Simulation summary

When In4Al3P6Sb (#8) is calculated with PBEsol, the mean electron mass is 0.10 m_e.
When Ga3AlSb2As2 (Pm) is calculated with TASK, the mean electron mass is 0.09 m_e.